SiS2 (P21/c) | r2SCAN+rVV10 | hole effective mass in the lightest direction 1.42 m_e | largest principal effective mass of holes 4.88 m_e | depth of the highest opposite-spin valence state below the valence band maximum 0.00 eV | VB1–VB2 splitting at the VBM 0.11 eV
RbGaSe2 (No. 15) | r2SCAN+rVV10 | hole effective mass in the lightest direction 0.77 m_e | largest principal effective mass of holes 2.31 m_e | depth of the highest opposite-spin valence state below the valence band maximum 0.00 eV | VB1–VB2 splitting at the VBM 0.29 eV
lithium aluminum disulfide (LiAlS2) (No. 166) | r2SCAN+rVV10 | hole effective mass in the lightest direction 0.63 m_e | largest principal effective mass of holes 4.26 m_e | depth of the highest opposite-spin valence state below the valence band maximum 0.00 eV | VB1–VB2 splitting at the VBM 0.56 eV
potassium lanthanum sulfide (KLaS2) (No. 166) | r2SCAN+rVV10 | hole effective mass in the lightest direction 1.42 m_e | largest principal effective mass of holes 4.06 m_e | depth of the highest opposite-spin valence state below the valence band maximum 0.00 eV | VB1–VB2 splitting at the VBM 0.00 eV
ZnBe3Se4 (No. 31) | r2SCAN+rVV10 | hole effective mass in the lightest direction 0.48 m_e | largest principal effective mass of holes 1.27 m_e | depth of the highest opposite-spin valence state below the valence band maximum 0.00 eV | VB1–VB2 splitting at the VBM 0.05 eV
Ac3CuSiSe7 (P63) | r2SCAN+rVV10 | hole effective mass in the lightest direction 2.02 m_e | largest principal effective mass of holes 6.64 m_e | depth of the highest opposite-spin valence state below the valence band maximum 0.00 eV | VB1–VB2 splitting at the VBM 0.11 eV